1. gaseous Si(NMe2)3(hmds), hmds: bis(trimethylsilyl)amido: PBE0-D3(BJ) dipole moment 0.59 D, HOMO energy -5.97 eV, calculated HOMO-LUMO gap 5.68 eV, zero-point energy 1262.2 kJ/mol, standard entropy at 298 K 768 J/(mol K), harmonic wavenumber of the strongest infrared band 958 cm-1
2. gaseous CuCl: ωB97X-D3(BJ) dipole moment 5.57 D
3. pair of neutral Ti and In atoms in vacuum, lowest-energy state found, μ > 0 for In(δ+) polarity: scalar-relativistic r2SCAN dipole moment (0.6 Å apart) -3.78 D, dipole moment (0.7 Å apart) -2.82 D, dipole moment (0.8 Å apart) -2.43 D, dipole moment (0.9 Å apart) -2.71 D, dipole moment (1 Å apart) -3.36 D, dipole moment (1.1 Å apart) -0.75 D
4. pair of neutral V and Sr atoms in vacuum, lowest-energy state found, μ > 0 for Sr(δ+) polarity: scalar-relativistic r2SCAN dipole moment (2 Å apart) 2.81 D, dipole moment (2.2 Å apart) 1.48 D, dipole moment (2.4 Å apart) 0.58 D, dipole moment (2.6 Å apart) 0.19 D
5. pair of neutral Al and Ga atoms in vacuum, lowest-energy state found, μ > 0 for Ga(δ+) polarity: scalar-relativistic r2SCAN dipole moment (1.1 Å apart) 0.04 D, dipole moment (1.2 Å apart) 0.02 D, dipole moment (1.3 Å apart) 0.00 D, dipole moment (1.4 Å apart) -0.01 D, dipole moment (1.5 Å apart) -0.05 D, dipole moment (1.6 Å apart) -0.07 D
6. gaseous TaF2, name: tantalum difluoride: ωB97M-V without VV10//ωB97X-D3(BJ) (remark: a ground state's spin is unsure) dipole moment 0.00 D
7. gaseous Li8(OtBu)8, from the crystal with space group I-4, 1 formula unit per primitive cell: rev-vdW-DF2 dipole moment 0.01 D, lowest harmonic wavenumber 24 cm-1, mean Li-O bond length 1.921 Å, mean bridged Li-Li distance 2.465 Å
8. pair of neutral Sc and Te atoms in vacuum, lowest-energy state found, μ > 0 for Te(δ+) polarity: scalar-relativistic r2SCAN dipole moment (1.2 Å apart) -1.68 D, dipole moment (1.3 Å apart) -1.73 D, dipole moment (1.4 Å apart) -0.35 D, dipole moment (1.5 Å apart) -1.46 D, dipole moment (1.6 Å apart) -1.86 D, dipole moment (1.8 Å apart) -3.80 D
9. pair of neutral Sr and Tl atoms in vacuum, lowest-energy state found, μ > 0 for Tl(δ+) polarity: scalar-relativistic r2SCAN dipole moment (1.4 Å apart) -8.21 D, dipole moment (1.5 Å apart) -1.84 D, dipole moment (1.6 Å apart) -2.07 D, dipole moment (1.8 Å apart) -2.24 D, dipole moment (2 Å apart) -2.34 D, dipole moment (2.2 Å apart) -2.75 D
10. gaseous ZrF2(OH)2, name: difluorodihydroxozirconium: ωB97M-V without VV10//ωB97X-D3(BJ) dipole moment 3.34 D
11. pair of neutral H and Kr atoms in vacuum, lowest-energy state found, μ > 0 for Kr(δ+) polarity: scalar-relativistic r2SCAN dipole moment (0.6 Å apart) 2.77 D, dipole moment (0.7 Å apart) 2.85 D, dipole moment (0.8 Å apart) 2.72 D, dipole moment (0.9 Å apart) 2.23 D, dipole moment (1 Å apart) 1.37 D, dipole moment (1.1 Å apart) 1.23 D
12. gaseous AlF2I: ωB97X-D3(BJ) dipole moment 1.06 D
13. pair of neutral P and Pd atoms in vacuum, lowest-energy state found, μ > 0 for Pd(δ+) polarity: scalar-relativistic r2SCAN dipole moment (1.2 Å apart) 0.59 D, dipole moment (1.3 Å apart) 0.96 D, dipole moment (1.4 Å apart) 1.24 D, dipole moment (1.5 Å apart) 1.48 D, dipole moment (1.6 Å apart) 1.70 D, dipole moment (1.8 Å apart) 2.08 D
14. gaseous Zn(allyl)Cl, name: (allyl)chlorozinc: ωB97M-V without VV10//ωB97X-D3(BJ) dipole moment 2.27 D
15. gaseous SnCl2(OMe2): PBE0-D3(BJ) dipole moment 4.97 D, HOMO energy -7.31 eV, calculated HOMO-LUMO gap 5.81 eV, zero-point energy 220.4 kJ/mol, standard entropy at 298 K 424 J/(mol K), harmonic wavenumber of the strongest infrared band 312 cm-1
16. an isolated pair of neutral Cd and Xe atoms, lowest electronic state found, positive if the Xe end is positive: scalar-relativistic r2SCAN dipole moment (3.75 Å apart) 0.49 D
17. gaseous NbCl5, the monomer of Nb2Cl10, from the crystal with space group P21/c, 2 formula units per primitive cell: rev-vdW-DF2 dipole moment 0.00 D, lowest harmonic wavenumber 57 cm-1
18. gaseous InMeBr2, name: dibromo(methyl)indium: ωB97M-V without VV10//ωB97X-D3(BJ) dipole moment 3.21 D
19. gaseous ZrCl4(C2H4), name: tetrachloro(ethylene)zirconium: ωB97M-V without VV10//ωB97X-D3(BJ) dipole moment 3.13 D
20. gaseous W(OH)3, name: trihydroxotungsten: ωB97M-V without VV10//ωB97X-D3(BJ) (remark: a ground state's spin is unsure) dipole moment 1.11 D
21. pair of neutral Y and Bi atoms in vacuum, lowest-energy state found, μ > 0 for Bi(δ+) polarity: scalar-relativistic r2SCAN dipole moment (1.4 Å apart) -1.70 D, dipole moment (1.5 Å apart) -1.80 D, dipole moment (1.6 Å apart) -1.71 D, dipole moment (1.8 Å apart) -1.18 D, dipole moment (2 Å apart) -2.79 D, dipole moment (2.2 Å apart) -4.35 D
22. gaseous Ni(vtms)(CO)2, name: dicarbonyl(vinyltrimethylsilane)nickel: ωB97M-V without VV10//ωB97X-D3(BJ) dipole moment 0.88 D
23. gaseous ScH(vinyl)2, name: hydridodivinylscandium: ωB97M-V without VV10//ωB97X-D3(BJ) dipole moment 1.65 D
24. gaseous Ni(C12H28NP2Se2)2 (C12H28NP2Se2 has SMILES CC(C)P(=[Se])(N=P([Se-])(C(C)C)C(C)C)C(C)C), from the crystal with space group P-1, 2 formula units per primitive cell: rev-vdW-DF2 dipole moment 0.21 D, mean Ni-Se bond length 2.371 Å
25. gaseous BiCl2(OSiMe3): PBE0-D3(BJ) dipole moment 2.91 D, HOMO energy -8.05 eV, calculated HOMO-LUMO gap 6.23 eV, zero-point energy 307.5 kJ/mol, standard entropy at 298 K 502 J/(mol K), harmonic wavenumber of the strongest infrared band 909 cm-1
26. gaseous NbH2, name: niobium dihydride: ωB97M-V without VV10//ωB97X-D3(BJ) dipole moment 2.80 D
27. gaseous [InHMe2]2: PBE0-D3(BJ) dipole moment 0.01 D, HOMO energy -7.29 eV, calculated HOMO-LUMO gap 6.86 eV, zero-point energy 409.2 kJ/mol, standard entropy at 298 K 491 J/(mol K), harmonic wavenumber of the strongest infrared band 1162 cm-1
28. pair of neutral Sc and In atoms in vacuum, lowest-energy state found, μ > 0 for In(δ+) polarity: scalar-relativistic r2SCAN (remark: the basis may hold a barely bound electron too tightly) dipole moment (0.25 Å apart) 1.38 D
29. pair of neutral Nb and Ba atoms in vacuum, lowest-energy state found, μ > 0 for Ba(δ+) polarity: scalar-relativistic r2SCAN dipole moment (1.4 Å apart) 0.65 D, dipole moment (1.5 Å apart) 0.84 D, dipole moment (1.6 Å apart) 0.72 D, dipole moment (1.8 Å apart) 1.22 D, dipole moment (2 Å apart) 1.98 D, dipole moment (2.2 Å apart) 4.91 D
30. gaseous Fe(acnac)3, acnac: 4-methylamino-3-penten-2-onato: PBE0-D3(BJ) (remark: a ground state's spin is unsure) dipole moment 2.32 D, HOMO energy -5.28 eV, calculated HOMO-LUMO gap 4.19 eV, zero-point energy 1220.2 kJ/mol, standard entropy at 298 K 755 J/(mol K), harmonic wavenumber of the strongest infrared band 1580 cm-1
31. gaseous AuCl(vtms), vtms: vinyltrimethylsilane: PBE0-D3(BJ) dipole moment 5.93 D, HOMO energy -7.43 eV, calculated HOMO-LUMO gap 5.71 eV, zero-point energy 411.0 kJ/mol, standard entropy at 298 K 484 J/(mol K), harmonic wavenumber of the strongest infrared band 869 cm-1
32. pair of neutral Cl and Cs atoms in vacuum, lowest-energy state found, μ > 0 for Cs(δ+) polarity: scalar-relativistic r2SCAN dipole moment (1.2 Å apart) 0.72 D, dipole moment (1.3 Å apart) 0.82 D, dipole moment (1.4 Å apart) 0.98 D, dipole moment (1.5 Å apart) 0.54 D, dipole moment (1.6 Å apart) 0.09 D, dipole moment (1.8 Å apart) 0.70 D